Simulation summary

AlCl3 on O-precovered W(110) (half monolayer, threefold hollows, 2×1 periodicity), associative (non-dissociative) adsorption at 0.88 nm⁻² by vdW-DF2 (remark: at best metastable, as a reacted form is lower in r2SCAN+rVV10) → shortest bond from adsorbate Al to surface O 1.87 Å
AlMe3 adsorbed on GaAs(110), with one OH on each top Ga and one H on each top As, associative (non-dissociative) adsorption at 0.74 nm⁻² by r2SCAN+rVV10 (remark: the surface is metastable, as it has a lower form; at best metastable, as a reacted form is lower in r2SCAN+rVV10) → shortest bond from adsorbate Al to surface O 1.91 Å, largest Al-C bond length change upon adsorption 0.039 Å
AlMe2Cl adsorbed on bare α-MoO3(010), associative (non-dissociative) adsorption at 0.77 nm⁻² by r2SCAN+rVV10 (remark: the gap nearly closes, so it's sensitive to the cell and method; at best metastable, as a reacted form is lower in r2SCAN+rVV10) → shortest bond from adsorbate Al to surface O 1.91 Å, largest Al-Cl bond length change upon adsorption 0.048 Å, largest Al-C bond length change upon adsorption 0.024 Å
Al(NMe2)3 adsorbed on Si(100)-(2×1), with one OH and one H on each dimer, and every OH on the same side of the row, associative (non-dissociative) adsorption at 0.85 nm⁻² by r2SCAN+rVV10 (remark: at best metastable, as a reacted form is lower in r2SCAN+rVV10) → shortest bond from adsorbate Al to surface O 1.93 Å, shortest O-H···N hydrogen bond length, from surface H to acceptor N 1.56 Å, largest Al-N bond length change upon adsorption 0.086 Å, largest C-N bond length change upon adsorption 0.022 Å
AlMe3 adsorbed on Si0.5Ge0.5(100), with OH on each dimer's Si and H on its Ge, on alternate sides of the row, associative (non-dissociative) adsorption at 0.82 nm⁻² by r2SCAN+rVV10 (remark: one random arrangement of the alloy; at best metastable, as a reacted form is lower in r2SCAN+rVV10) → shortest bond from adsorbate Al to surface O 1.97 Å, largest Al-C bond length change upon adsorption 0.038 Å
AlMe3 adsorbed on TiN(111), with a full layer of O in the places of the next N, and H on one O in three, associative (non-dissociative) adsorption at 1.08 nm⁻² by rev-vdW-DF2 (remark: an idealized termination) → shortest bond from adsorbate Al to surface O 1.94 Å
AlEt3 adsorbed on amorphous SiO2 with 4.1 OH per nm², associative (non-dissociative) adsorption at 0.69 nm⁻² by r2SCAN+rVV10 (remark: one small patch, and a learned potential made the glass; the surface is metastable, as it has a lower form; at best metastable, as a reacted form is lower in r2SCAN+rVV10) → shortest bond from adsorbate Al to surface O 2.00 Å, largest Al-C bond length change upon adsorption 0.031 Å
AlCl3 on Pt(111) bearing a (2×2) quarter layer of O at fcc sites, associative (non-dissociative) adsorption at 0.94 nm⁻² by rev-vdW-DF2 → shortest bond from adsorbate Al to surface O 1.82 Å
AlMe2(OiPr) adsorbed on Ir(111), with a quarter layer of O in fcc hollows (2×2), associative (non-dissociative) adsorption at 0.98 nm⁻² by rev-vdW-DF2 (remark: at best metastable, as a reacted form is lower in r2SCAN+rVV10) → shortest bond from adsorbate Al to surface O 1.88 Å
AlH3(NMe3) adsorbed on hydroxylated α-Al2O3(0001), with 15.3 bridging OH per nm², coverage 0.73 per nm², intact by r2SCAN+rVV10 → shortest bond from adsorbate Al to surface O 1.99 Å, largest Al-N bond length change upon adsorption 0.175 Å, largest Al-H bond length change upon adsorption 0.034 Å, largest C-N bond length change upon adsorption -0.011 Å
AlMe2Cl adsorbed on hydroxylated wurtzite ZnO(10-10), with 3.0 terminal OH, 3.0 bridging OH and 3.0 H2O per nm², coverage 0.75 per nm², intact by r2SCAN+rVV10 (remark: a bond of the surface opens) → shortest bond from adsorbate Al to surface O 1.82 Å, shortest O-H···Cl hydrogen bond length, from surface H to acceptor Cl 2.54 Å, largest Al-Cl bond length change upon adsorption 0.134 Å, largest Al-C bond length change upon adsorption 0.035 Å
AlEt3 adsorbed on hydroxylated hexagonal La2O3(0001), with 10.0 OH per nm², associative (non-dissociative) adsorption at 0.83 nm⁻² by r2SCAN+rVV10 (remark: one of several forms of this termination; the surface is metastable, as it has a lower form) → shortest bond from adsorbate Al to surface O 1.84 Å, largest Al-C bond length change upon adsorption 0.053 Å
AlMe2Cl adsorbed on 4H-SiC(0001), with one OH on each top Si atom, coverage 1.02 per nm², intact by r2SCAN+rVV10 (remark: an idealized termination) → shortest bond from adsorbate Al to surface O 2.00 Å, shortest O-H···Cl hydrogen bond length, from surface H to acceptor Cl 2.05 Å, largest Al-Cl bond length change upon adsorption 0.084 Å, largest Al-C bond length change upon adsorption 0.020 Å
AlMe2Cl adsorbed on β-Si3N4(0001) with 6.0 OH and 6.0 NH per nm², associative (non-dissociative) adsorption at 0.67 nm⁻² by r2SCAN+rVV10 (remark: the surface is metastable, as it has a lower form; a bond of the surface opens) → shortest bond from adsorbate Al to surface O 1.82 Å, shortest O-H···Cl hydrogen bond length, from surface H to acceptor Cl 2.27 Å, largest Al-Cl bond length change upon adsorption 0.160 Å, largest Al-C bond length change upon adsorption 0.019 Å
Al(CH3)3 adsorbed on the bare RuO2(110) surface, associative (non-dissociative) adsorption at 0.85 nm⁻² by vdW-DF2 (remark: at best metastable, as a reacted form is lower in r2SCAN+rVV10) → shortest bond from adsorbate Al to surface O 1.86 Å